DFT results

| Compound | System | Functional | Remark | Result |
|---|---|---|---|---|
| InAs (F-43m) with 6.25% of the As atoms replaced by C (1.1×10²¹ cm⁻³) | neutral dopants in a periodic supercell, lattice constants fixed at the undoped r2SCAN+rVV10 values, without SOC | LAK on r²SCAN geometries | the same calculation in HSE06 missed its lab check | theoretical change in the band gap (undoped host with as many holes in jellium) 0.009 eV; rise of the absorption edge (undoped host with as many holes in jellium) 0.541 eV; optical effective mass (undoped host with as many holes in jellium) 0.521 m_e; unscreened plasma energy (undoped host with as many holes in jellium) 1.72 eV |
| Si-doped InAs (F-43m, 6.6×10²⁰ cm⁻³, 3.7% of In sites substituted) | neutral dopants in a periodic supercell, lattice constants fixed at the undoped r2SCAN+rVV10 values, without SOC | r2SCAN | the same calculation in HSE06 missed its lab check | theoretical change in the band gap (undoped host with as many electrons in jellium) -0.009 eV |